Computed values

crystal & case & theory & remark & wave number (harmonic) [cm-1] \\
\hline
α-cristobalite SiO2(101) surface with 4.9 single silanol groups per nm² & band of the symmetric C-H stretch of CH2 bonded to two C (one mode per cell) at the reacting site after the step Ru(chd)(CO)3 → Ru(chd)(CO)2* + CO (chd = 1,3-cyclohexadiene), 1.6 nm² cell & rev-vdW-DF2 & such values missed their lab check in r2SCAN+rVV10; the product may have lower forms & 2918 \\